Computed values

| Crystal | Method | Remark | Work of separation [J/m²] | Adhesion energy Wad (capped at twice the metal's surface energy) [J/m²] | Contact angle [degrees] |
|---|---|---|---|---|---|
| Ti2N(101) with an In(101) overlayer | r²SCAN+rVV10 | this method failed its lab check | 2.43 | 1.03 | 0 |